Relaxed structures from a DFT study of SiCl2I adsorbed on Co/Si-terminated CoSi2(110)

They can include metastable forms and reference structures, such as a clean host or a free molecule. Learned potentials proposed many of the starting structures, and made any amorphous part.

A slab (Cl2Co30ISi61), relaxed in rev-vdW-DF2 with the first 54 atoms held:
94
Lattice="11.3475 0 0 -3.7825 10.6985 0 0 0 25" pbc="T T F"
Co 0 0 6
Si 6.935 0.446 6
Si 9.456 1.337 6
Co 5.043 1.783 6
Si 0.63 2.229 6
Si 3.152 3.12 6
Co -1.261 3.566 6
Si 5.674 4.012 6
Si 8.195 4.904 6
Co 3.783 5.349 6
Si -0.63 5.795 6
Si 1.891 6.687 6
Co -2.522 7.132 6
Si 4.413 7.578 6
Si 6.935 8.47 6
Co 2.522 8.915 6
Si -1.891 9.361 6
Si 0.63 10.253 6
Si 1.261 0.446 7.891
Co 8.195 0.892 7.891
Si 3.783 1.337 7.891
Si 6.304 2.229 7.891
Co 1.891 2.675 7.891
Si 8.826 3.12 7.891
Si 0 4.012 7.891
Co 6.935 4.458 7.891
Si 2.522 4.904 7.891
Si 5.043 5.795 7.891
Co 0.63 6.241 7.891
Si 7.565 6.687 7.891
Si -1.261 7.578 7.891
Co 5.674 8.024 7.891
Si 1.261 8.47 7.891
Si 3.782 9.361 7.891
Co -0.63 9.807 7.891
Si 6.304 10.253 7.891
Co 0 0 9.783
Si 6.935 0.446 9.783
Si 9.456 1.337 9.783
Co 5.043 1.783 9.783
Si 0.63 2.229 9.783
Si 3.152 3.12 9.783
Co -1.261 3.566 9.783
Si 5.674 4.012 9.783
Si 8.195 4.904 9.783
Co 3.783 5.349 9.783
Si -0.63 5.795 9.783
Si 1.891 6.687 9.783
Co -2.522 7.132 9.783
Si 4.413 7.578 9.783
Si 6.935 8.47 9.783
Co 2.522 8.915 9.783
Si -1.891 9.361 9.783
Si 0.63 10.253 9.783
Co 1.893 2.661 11.609
Co 0.629 6.245 11.607
Co -0.632 9.807 11.596
Si 1.236 0.439 11.728
Co 8.2 0.892 11.677
Si 3.782 1.328 11.703
Si 6.29 2.217 11.699
Si 8.842 3.122 11.68
Si 0.004 4.012 11.68
Co 6.929 4.458 11.712
Si 2.51 4.893 11.691
Si 5.017 5.79 11.702
Si 7.582 6.676 11.674
Si -1.266 7.571 11.693
Co 5.666 8.027 11.698
Si 1.257 8.473 11.706
Si 3.758 9.363 11.701
Si 6.327 10.279 11.706
Si 7.022 8.478 13.412
Si 6.884 0.432 13.512
Si 9.515 1.371 13.512
Co -1.234 3.578 13.539
Si 5.571 3.969 13.493
Si 8.301 4.949 13.492
Si 4.304 7.543 13.498
Si -1.789 9.372 13.525
Co 5.014 1.755 13.573
Si 0.686 2.258 13.56
Si 3.069 3.08 13.586
Co 3.736 5.331 13.563
Si -0.576 5.821 13.565
Si 1.805 6.662 13.581
Co -2.517 7.171 13.638
Co 2.485 8.918 13.576
Si 0.536 10.218 13.597
Co -3.763 10.667 13.663
Si 8.58 7.523 15.814
I 7.731 10.103 16.23
Cl 7.086 6.51 16.873
Cl -1.133 7.476 17.103

A slab (Cl2Co30ISi61), relaxed in rev-vdW-DF2 with the first 54 atoms held:
94
Lattice="11.3475 0 0 -3.7825 10.6985 0 0 0 25" pbc="T T F"
Co 0 0 6
Si 6.935 0.446 6
Si 9.456 1.337 6
Co 5.043 1.783 6
Si 0.63 2.229 6
Si 3.152 3.12 6
Co -1.261 3.566 6
Si 5.674 4.012 6
Si 8.195 4.904 6
Co 3.783 5.349 6
Si -0.63 5.795 6
Si 1.891 6.687 6
Co -2.522 7.132 6
Si 4.413 7.578 6
Si 6.935 8.47 6
Co 2.522 8.915 6
Si -1.891 9.361 6
Si 0.63 10.253 6
Si 1.261 0.446 7.891
Co 8.195 0.892 7.891
Si 3.783 1.337 7.891
Si 6.304 2.229 7.891
Co 1.891 2.675 7.891
Si 8.826 3.12 7.891
Si 0 4.012 7.891
Co 6.935 4.458 7.891
Si 2.522 4.904 7.891
Si 5.043 5.795 7.891
Co 0.63 6.241 7.891
Si 7.565 6.687 7.891
Si -1.261 7.578 7.891
Co 5.674 8.024 7.891
Si 1.261 8.47 7.891
Si 3.782 9.361 7.891
Co -0.63 9.807 7.891
Si 6.304 10.253 7.891
Co 0 0 9.783
Si 6.935 0.446 9.783
Si 9.456 1.337 9.783
Co 5.043 1.783 9.783
Si 0.63 2.229 9.783
Si 3.152 3.12 9.783
Co -1.261 3.566 9.783
Si 5.674 4.012 9.783
Si 8.195 4.904 9.783
Co 3.783 5.349 9.783
Si -0.63 5.795 9.783
Si 1.891 6.687 9.783
Co -2.522 7.132 9.783
Si 4.413 7.578 9.783
Si 6.935 8.47 9.783
Co 2.522 8.915 9.783
Si -1.891 9.361 9.783
Si 0.63 10.253 9.783
Co 8.193 0.892 11.594
Co 6.937 4.443 11.61
Co 5.673 8.027 11.607
Si 1.235 0.449 11.701
Si 3.804 1.365 11.705
Si 6.279 2.221 11.728
Co 1.896 2.675 11.674
Si 8.827 3.11 11.704
Si -0.014 3.999 11.7
Si 2.538 4.904 11.68
Si 5.047 5.795 11.681
Co 0.625 6.241 11.712
Si 7.553 6.676 11.691
Si -1.286 7.573 11.702
Si 1.277 8.458 11.674
Si 3.778 9.354 11.693
Co -0.638 9.811 11.702
Si 6.299 10.257 11.706
Si 0.722 10.264 13.407
Si 7.039 0.457 13.527
Si 0.589 2.217 13.516
Si 3.202 3.15 13.516
Co 3.809 5.358 13.54
Si -0.733 5.752 13.493
Si 2 6.732 13.491
Si -2.005 9.325 13.495
Co 11.309 0.004 13.575
Si 9.359 1.302 13.6
Co 10.059 3.536 13.574
Si 5.729 4.038 13.558
Si 8.115 4.862 13.585
Co 8.78 7.113 13.562
Si 4.467 7.603 13.566
Si 6.848 8.445 13.582
Co 2.526 8.953 13.636
Co 5.061 1.752 13.664
Si 2.247 9.299 15.81
I 5.195 1.182 16.228
Cl 0.733 8.292 16.845
Cl 3.865 9.227 17.119

A slab (Cl2Co30ISi61), relaxed in rev-vdW-DF2 with the first 54 atoms held:
94
Lattice="11.3475 0 0 -3.7825 10.6985 0 0 0 25" pbc="T T F"
Co 0 0 6
Si 6.935 0.446 6
Si 9.456 1.337 6
Co 5.043 1.783 6
Si 0.63 2.229 6
Si 3.152 3.12 6
Co -1.261 3.566 6
Si 5.674 4.012 6
Si 8.195 4.904 6
Co 3.783 5.349 6
Si -0.63 5.795 6
Si 1.891 6.687 6
Co -2.522 7.132 6
Si 4.413 7.578 6
Si 6.935 8.47 6
Co 2.522 8.915 6
Si -1.891 9.361 6
Si 0.63 10.253 6
Si 1.261 0.446 7.891
Co 8.195 0.892 7.891
Si 3.783 1.337 7.891
Si 6.304 2.229 7.891
Co 1.891 2.675 7.891
Si 8.826 3.12 7.891
Si 0 4.012 7.891
Co 6.935 4.458 7.891
Si 2.522 4.904 7.891
Si 5.043 5.795 7.891
Co 0.63 6.241 7.891
Si 7.565 6.687 7.891
Si -1.261 7.578 7.891
Co 5.674 8.024 7.891
Si 1.261 8.47 7.891
Si 3.782 9.361 7.891
Co -0.63 9.807 7.891
Si 6.304 10.253 7.891
Co 0 0 9.783
Si 6.935 0.446 9.783
Si 9.456 1.337 9.783
Co 5.043 1.783 9.783
Si 0.63 2.229 9.783
Si 3.152 3.12 9.783
Co -1.261 3.566 9.783
Si 5.674 4.012 9.783
Si 8.195 4.904 9.783
Co 3.783 5.349 9.783
Si -0.63 5.795 9.783
Si 1.891 6.687 9.783
Co -2.522 7.132 9.783
Si 4.413 7.578 9.783
Si 6.935 8.47 9.783
Co 2.522 8.915 9.783
Si -1.891 9.361 9.783
Si 0.63 10.253 9.783
Co 1.905 2.686 11.6
Co 0.621 6.242 11.617
Co -0.644 9.801 11.615
Si 1.259 0.46 11.691
Co 8.193 0.88 11.669
Si 3.782 1.329 11.681
Si 6.291 2.21 11.68
Si 8.848 3.092 11.667
Si 0.012 4.016 11.687
Si 2.519 4.914 11.706
Si 5.016 5.783 11.7
Si 7.588 6.692 11.698
Si -1.283 7.57 11.73
Co 5.669 8.006 11.707
Si 1.253 8.466 11.684
Si 3.755 9.359 11.687
Si 6.313 10.271 11.674
Co 6.94 4.463 11.753
Si 6.88 0.428 13.502
Si 9.495 1.361 13.512
Co -1.211 3.558 13.538
Si 5.558 3.952 13.464
Si 8.336 4.887 13.491
Si 4.309 7.569 13.481
Si 6.984 8.571 13.459
Si 0.574 10.226 13.537
Co 0.015 0.033 13.563
Co 5.013 1.763 13.561
Si 0.717 2.254 13.562
Si 3.077 3.071 13.567
Co 3.743 5.343 13.648
Si -0.565 5.82 13.601
Si 1.79 6.676 13.585
Co 8.797 7.183 13.614
Co 2.482 8.905 13.563
Si -1.835 9.402 13.561
Si 3.933 5.389 15.767
I 7.639 6.141 15.784
Cl 4.446 3.849 17.057
Cl 3.575 6.962 17.068

A slab (Cl2Co30ISi61), relaxed in rev-vdW-DF2 with the first 54 atoms held:
94
Lattice="11.3475 0 0 -3.7825 10.6985 0 0 0 25" pbc="T T F"
Co 0 0 6
Si 6.935 0.446 6
Si 9.456 1.337 6
Co 5.043 1.783 6
Si 0.63 2.229 6
Si 3.152 3.12 6
Co -1.261 3.566 6
Si 5.674 4.012 6
Si 8.195 4.904 6
Co 3.783 5.349 6
Si -0.63 5.795 6
Si 1.891 6.687 6
Co -2.522 7.132 6
Si 4.413 7.578 6
Si 6.935 8.47 6
Co 2.522 8.915 6
Si -1.891 9.361 6
Si 0.63 10.253 6
Si 1.261 0.446 7.891
Co 8.195 0.892 7.891
Si 3.783 1.337 7.891
Si 6.304 2.229 7.891
Co 1.891 2.675 7.891
Si 8.826 3.12 7.891
Si 0 4.012 7.891
Co 6.935 4.458 7.891
Si 2.522 4.904 7.891
Si 5.043 5.795 7.891
Co 0.63 6.241 7.891
Si 7.565 6.687 7.891
Si -1.261 7.578 7.891
Co 5.674 8.024 7.891
Si 1.261 8.47 7.891
Si 3.782 9.361 7.891
Co -0.63 9.807 7.891
Si 6.304 10.253 7.891
Co 0 0 9.783
Si 6.935 0.446 9.783
Si 9.456 1.337 9.783
Co 5.043 1.783 9.783
Si 0.63 2.229 9.783
Si 3.152 3.12 9.783
Co -1.261 3.566 9.783
Si 5.674 4.012 9.783
Si 8.195 4.904 9.783
Co 3.783 5.349 9.783
Si -0.63 5.795 9.783
Si 1.891 6.687 9.783
Co -2.522 7.132 9.783
Si 4.413 7.578 9.783
Si 6.935 8.47 9.783
Co 2.522 8.915 9.783
Si -1.891 9.361 9.783
Si 0.63 10.253 9.783
Co 8.197 0.89 11.595
Co 6.942 4.455 11.609
Co 5.671 8.027 11.607
Si 1.255 0.428 11.674
Si 3.807 1.344 11.702
Si 6.316 2.23 11.697
Co 1.896 2.682 11.703
Si 8.848 3.129 11.725
Si -0.035 4.02 11.706
Si 2.542 4.918 11.701
Si 5.051 5.798 11.695
Co 0.63 6.236 11.678
Si 7.564 6.688 11.681
Si -1.273 7.569 11.679
Si 1.28 8.466 11.701
Si 3.782 9.365 11.706
Co -0.628 9.808 11.71
Si 6.314 10.245 11.694
Si 0.55 2.183 13.409
Si 9.368 1.276 13.523
Si 3.266 3.157 13.493
Si -0.693 5.788 13.514
Si 1.944 6.706 13.517
Co 8.803 7.126 13.541
Si -2.003 9.334 13.493
Si 0.733 10.282 13.491
Co 11.319 0.028 13.637
Si 7.025 0.471 13.604
Co 5.093 1.795 13.567
Si 5.758 4.051 13.584
Si 8.135 4.893 13.558
Co 3.814 5.371 13.57
Si 4.507 7.609 13.579
Si 6.878 8.452 13.567
Co 2.561 8.918 13.574
Co 10.087 3.529 13.662
Si -0.054 0.461 15.813
I -1.037 2.992 16.228
Cl 1.747 0.623 16.865
Cl 6.282 10.082 17.105

A slab (Cl2Co30ISi61), relaxed in rev-vdW-DF2 with the first 54 atoms held:
94
Lattice="11.3475 0 0 -3.7825 10.6985 0 0 0 25" pbc="T T F"
Co 0 0 6
Si 6.935 0.446 6
Si 9.456 1.337 6
Co 5.043 1.783 6
Si 0.63 2.229 6
Si 3.152 3.12 6
Co -1.261 3.566 6
Si 5.674 4.012 6
Si 8.195 4.904 6
Co 3.783 5.349 6
Si -0.63 5.795 6
Si 1.891 6.687 6
Co -2.522 7.132 6
Si 4.413 7.578 6
Si 6.935 8.47 6
Co 2.522 8.915 6
Si -1.891 9.361 6
Si 0.63 10.253 6
Si 1.261 0.446 7.891
Co 8.195 0.892 7.891
Si 3.783 1.337 7.891
Si 6.304 2.229 7.891
Co 1.891 2.675 7.891
Si 8.826 3.12 7.891
Si 0 4.012 7.891
Co 6.935 4.458 7.891
Si 2.522 4.904 7.891
Si 5.043 5.795 7.891
Co 0.63 6.241 7.891
Si 7.565 6.687 7.891
Si -1.261 7.578 7.891
Co 5.674 8.024 7.891
Si 1.261 8.47 7.891
Si 3.782 9.361 7.891
Co -0.63 9.807 7.891
Si 6.304 10.253 7.891
Co 0 0 9.783
Si 6.935 0.446 9.783
Si 9.456 1.337 9.783
Co 5.043 1.783 9.783
Si 0.63 2.229 9.783
Si 3.152 3.12 9.783
Co -1.261 3.566 9.783
Si 5.674 4.012 9.783
Si 8.195 4.904 9.783
Co 3.783 5.349 9.783
Si -0.63 5.795 9.783
Si 1.891 6.687 9.783
Co -2.522 7.132 9.783
Si 4.413 7.578 9.783
Si 6.935 8.47 9.783
Co 2.522 8.915 9.783
Si -1.891 9.361 9.783
Si 0.63 10.253 9.783
Co 1.889 2.678 11.607
Co 0.632 6.239 11.595
Co -0.624 9.805 11.609
Si 1.268 0.45 11.696
Co 8.195 0.887 11.674
Si 3.782 1.339 11.682
Si 6.293 2.22 11.679
Si 8.846 3.116 11.701
Si 0 4.016 11.706
Co 6.938 4.459 11.711
Si 2.532 4.896 11.695
Si 5.037 5.778 11.674
Si 7.59 6.693 11.702
Si -1.248 7.58 11.697
Co 5.678 8.032 11.703
Si 1.283 8.479 11.725
Si 3.747 9.37 11.706
Si 6.324 10.269 11.701
Si 4.332 7.532 13.408
Si 6.878 0.443 13.516
Si 9.501 1.355 13.52
Co 5.022 1.777 13.541
Si 5.562 3.984 13.492
Si 8.3 4.933 13.489
Si 1.804 6.628 13.524
Si 7.049 8.508 13.493
Co 0.029 0.024 13.57
Si 0.726 2.261 13.58
Si 3.096 3.102 13.568
Co -1.222 3.566 13.575
Co 3.755 5.377 13.638
Si -0.54 5.819 13.604
Co -2.472 7.145 13.567
Si -1.809 9.402 13.584
Si 0.571 10.242 13.558
Co 2.523 8.88 13.662
Si 3.737 5.816 15.813
I 2.773 8.354 16.227
Cl 5.538 5.965 16.868
Cl 2.498 4.75 17.104
